With r2SCAN+rVV10, we obtain for BiAuF8 [P21/m] an electron effective mass for density of states calculations of 4.7 m₀, a CB effective density of states at room temperature of 2.6e+20 cm^-3, a spacing of the two lowest CBs of 0.02 eV, a hole effective mass mp* of 4.1 m₀, a hole DOS effective mass of 8.8 m₀ and a hole effective density of states (Nv) at room temperature of 6.6e+20 cm^-3. Calculations on tetragonal TiPt5Si [P4/mmm, no. 123] with r²SCAN yield an average Bader volume of Ti of 8.8 Å³, an average Bader volume of Pt of 18.0 Å³ and an average Bader volume of Si of 7.8 Å³.